{"formula": "MgZn₆Se₆Te", "sg": "R3m, rhombohedral", "case": "constrained to the MgCd₆Se₆Te lattice", "xc": "r2SCAN", "average distance from each atom to its closest neighbor [angstrom]": 2.628, "average nearest-neighbor distance at the 4-coordinate Zn site [angstrom]": 2.654}
{"formula": "Ti₅Ru", "sg": "Cmmm, orthorhombic", "case": "+3% [100] uniaxial strain, lateral dimensions fixed", "xc": "r2SCAN", "average distance from each atom to its closest neighbor [angstrom]": 2.682, "smallest first-neighbour distance of ruthenium [angstrom]": 2.540, "maximum distance from Ru to its first-shell neighbors [angstrom]": 2.796}
{"formula": "Zn₂ScAl₃O₈", "sg": "R-3m, rhombohedral", "case": "constrained to the Zn₂ScGa₃O₈ lattice", "xc": "HSE06", "average distance from each atom to its closest neighbor [angstrom]": 1.977, "average nearest-neighbor distance at the 6-coordinate Al site [angstrom]": 1.967}
{"formula": "Nb₂Cr₃Mo", "sg": "R-3m, rhombohedral", "case": "+1% biaxial strain parallel to (0001), zero out-of-plane strain", "xc": "r2SCAN", "average distance from each atom to its closest neighbor [angstrom]": 2.648, "smallest first-neighbour distance of niobium [angstrom]": 2.930, "maximum distance from Nb to its first-shell neighbors [angstrom]": 3.088}
{"formula": "Al₄PAs₃", "sg": "P-4m2, tetragonal", "case": "+3% biaxial strain parallel to (001), zero out-of-plane strain", "xc": "r2SCAN", "average distance from each atom to its closest neighbor [angstrom]": 2.478, "smallest first-neighbour distance of arsenic [angstrom]": 2.497, "maximum distance from As to its first-shell neighbors [angstrom]": 2.499}
{"formula": "Au₂CrO₂", "sg": "P-3m1, trigonal", "case": "constrained to the Ag₂CrO₂ lattice", "xc": "r2SCAN", "average distance from each atom to its closest neighbor [angstrom]": 2.070, "avg. 1NN shell distance (Au site) [angstrom]": 2.234}
{"formula": "PbSnSe₂", "sg": "P4/mmm, tetragonal", "case": "+1.6% biaxial strain parallel to (001), zero out-of-plane strain", "xc": "r2SCAN", "average distance from each atom to its closest neighbor [angstrom]": 3.050, "smallest first-neighbour distance of lead [angstrom]": 3.050, "maximum distance from Pb to its first-shell neighbors [angstrom]": 3.102}
{"formula": "LaLiAuAg", "sg": "R3m", "case": "on the lattice of LaPdAuAg", "xc": "r2SCAN", "average distance from each atom to its closest neighbor [angstrom]": 2.795, "average nearest-neighbor distance at the 10-coordinate Li site [angstrom]": 2.966}
{"formula": "BaSrS₂O₈", "sg": "R-3, rhombohedral", "case": "constrained to the BaSrSe₂O₈ lattice", "xc": "r2SCAN", "average distance from each atom to its closest neighbor [angstrom]": 1.703, "average nearest-neighbor distance at the 4-coordinate S site [angstrom]": 1.486}
{"formula": "Ti₄PdHg", "sg": "P4/mmm, tetragonal", "case": "constrained to the Zr₄PdHg lattice", "xc": "r2SCAN", "average distance from each atom to its closest neighbor [angstrom]": 2.980, "avg. 1NN shell distance (Ti site) [angstrom]": 3.198}
{"formula": "YPdCd4", "sg": "F-43m", "xc": "r2SCAN", "remark": "doubtful: two programs disagree under PBEsol", "average distance from each atom to its closest neighbor [angstrom]": 2.974, "unit-cell edge length a [angstrom]": 7.979, "average nearest-neighbor distance at the 6-coordinate Cd site [angstrom]": 2.821}
{"formula": "GaGeP", "sg": "P3m1, trigonal", "case": "sheared by +3% between the [0001] and [11-20] axes", "xc": "HSE06", "average distance from each atom to its closest neighbor [angstrom]": 2.368, "smallest first-neighbour distance of germanium [angstrom]": 2.351, "maximum distance from Ge to its first-shell neighbors [angstrom]": 2.473}
{"formula": "KPtO₆I", "sg": "P312, trigonal", "case": "+1.5% biaxial strain parallel to (11-20), zero out-of-plane strain", "xc": "r2SCAN", "average distance from each atom to its closest neighbor [angstrom]": 2.023, "smallest first-neighbour distance of iodine [angstrom]": 1.917, "maximum distance from I to its first-shell neighbors [angstrom]": 1.919}
{"formula": "SnGeSi", "sg": "P-3m1, trigonal", "case": "sheared by +3.6% between the [11-20] and [1-100] axes", "xc": "r2SCAN", "average distance from each atom to its closest neighbor [angstrom]": 2.460, "smallest first-neighbour distance of germanium [angstrom]": 2.400, "maximum distance from Ge to its first-shell neighbors [angstrom]": 2.603}
{"formula": "Mg2LiAg", "sg": "Fm-3m", "case": "on the lattice of Mg2PtAg", "xc": "r2SCAN", "average distance from each atom to its closest neighbor [angstrom]": 2.782, "average nearest-neighbor distance at the 8-coordinate Li site [angstrom]": 2.782}
{"formula": "LiZnP", "sg": "F-43m, cubic", "case": "-3% biaxial strain parallel to (111), zero out-of-plane strain", "xc": "r2SCAN", "average distance from each atom to its closest neighbor [angstrom]": 2.409, "smallest first-neighbour distance of lithium [angstrom]": 2.414, "maximum distance from Li to its first-shell neighbors [angstrom]": 2.440}